Computed values

Calculations on the recoil ejection of NH2 from the surface of initially bare TiN(100), then modified (added H: 5.6 per nm²) (kick along the outward normal to the group NH2 as a whole, which has 2 N-Ti bonds to the surface and whose N lies 0.71 Å below the highest atom, 0.71 nm² cell at 0 K, one trajectory after a recoil of 4.055 eV) with r²SCAN molecular dynamics yield a sum of the sphere-projected local magnetic moments on the NH$_2$ at 8 fs of 0.00 Bohr magnetons, a sum of the sphere-projected local magnetic moments on the NH$_2$ at 16.95 fs of 0.00 Bohr magnetons, a sum of the sphere-projected local magnetic moments on the NH$_2$ at 30.45 fs of 0.00 Bohr magnetons, a sum of the sphere-projected local magnetic moments on the NH$_2$ at 48.45 fs of 0.44 Bohr magnetons and a sum of the sphere-projected local magnetic moments on the NH$_2$ at 70.95 fs of 0.52 Bohr magnetons.